Computed values

orthorhombic CO2Ti3 (space group #70) was studied in DFT-r2SCAN, where its states at the Fermi level per eV per atom of its element (Ti 3d) equals 0.70, its states at the Fermi level per eV per atom of its element (C 2p) equals 0.061 and its states at the Fermi level per eV per atom of its element (O 2p) equals 0.083. hexagonal Au6Ca2Zn9 (space group #191) was studied in DFT-r2SCAN, where its states at the Fermi level per eV per atom of its element (Ca 3d) equals 0.42, its states at the Fermi level per eV per atom of its element (Au 5d) equals 0.066 and its states at the Fermi level per eV per atom of its element (Zn 3d) equals 0.006.